Computed values

| crystal | case | functional | remark | C_Q (e²qQ/h) of ¹¹⁵In [MHz] | η (EFG) |
|---|---|---|---|---|---|
| InGaZnO₄ in the amorphous phase | In atom (bonded to 6 O; 2.71 Å from the defect) at interstitial H (charge -1; as H on metal; nearest metals Ga at 1.6 Å, Ga at 2.6 Å, In at 2.7 Å, Zn at 2.9 Å and Ga at 3.0 Å) | r²SCAN | such values missed their lab check, which had only other elements; a learned potential made the glass; usually not the lowest form at this charge | 182 | 0.86 |